DFT results

| Crystal | Method | Remark | Result |
|---|---|---|---|
| amorphous Si48B29H23 (mass density 2.258 g cm⁻³) | r²SCAN with HSE06's shift | a learned potential made the glass; this method failed a lab check: refractive index | n(633 nm) 3.644 |
| amorphous 65.6HfO2-26.9TiO2-7.5Ta2O5 (mol%) | r²SCAN with HSE06's shift | a learned potential made the glass | theoretical Tauc gap 4.33 eV; n(633 nm) 2.177 |